r²SCAN run on VMnAl2 (F-43m) finished: electron occupation of the 3d subshell per vanadium atom = 4.0, mean energy of the filled vanadium 3d states measured from the Fermi level = -1.57 eV, electron occupation of the 3d subshell per manganese atom = 5.8, mean energy of the filled manganese 3d states measured from the Fermi level = -2.23 eV, electron occupation of the 3p subshell per aluminum atom = 2.5, mean energy of the filled aluminum 3p states measured from the Fermi level = -3.76 eV
r²SCAN run on stannite-type CuZn2GaS4 finished: density-of-states mass of conduction electrons = 0.19 m0, CB effective density of states at room temperature = 2.1e+18 cm⁻³, CB1–CB2 separation = 0.96 eV, hole effective mass m_p* = 1.1 m0, density-of-states mass m_d* for holes = 1.4 m0, effective valence band density of states (300 K) = 4e+19 cm⁻³
r²SCAN+rVV10 run on triclinic Fr2CuAsS4 (P-1, No. 2) finished: heat of formation = -0.79 eV per atom
HSE run on La4RhTe3 (P2/c) finished: calculated band gap = 0.00 eV
r²SCAN run on tetragonal LaAu2Al2 (I4/mmm, No. 139) finished: calculated electronic band gap E_g with SOC included = 0.00 eV
r²SCAN run on triclinic LiGaMo2O8 (P-1, No. 2) finished: average volume of lithium atoms by Bader partitioning = 3.4 Å3, average volume of gallium atoms by Bader partitioning = 6.8 Å3, average volume of molybdenum atoms by Bader partitioning = 10.4 Å3, average volume of oxygen atoms by Bader partitioning = 15.6 Å3
r²SCAN run on KLiTiO3 (Cmcm) finished: cell volume per atom = 12.5 Å³/atom
r²SCAN run on defect chalcopyrite MnGa2Se4 finished: stiffness matrix element C16 = 1.7 GPa
r²SCAN+U run on monoclinic WO2F (C2/c, No. 15) finished: magnetic moment = 0.00 Bohr magnetons per atom
r²SCAN run on tetragonal Ni9IrPt2 (P4/mmm, No. 123) finished: electron occupation of the 3d subshell per nickel atom = 8.7, mean energy of the filled nickel 3d states measured from the Fermi level = -2.32 eV, electron occupation of the 5d subshell per iridium atom = 8.1, mean energy of the filled iridium 5d states measured from the Fermi level = -3.47 eV, electron occupation of the 5d subshell per platinum atom = 9.1, mean energy of the filled platinum 5d states measured from the Fermi level = -3.93 eV
r²SCAN run on LiHf2Al9 (P4/mmm) finished: ε_2 at 3 eV excluding the intraband (Drude) term = 20, ε_2 at 5 eV excluding the intraband (Drude) term = 8.2
r²SCAN run on tetragonal Hf2VZn (P4/mmm, No. 123) finished: reflectivity (450 nm) = 48 %, reflectivity (550 nm) = 49 %, reflectivity (633 nm) = 51 %, reflectivity (650 nm) = 50 %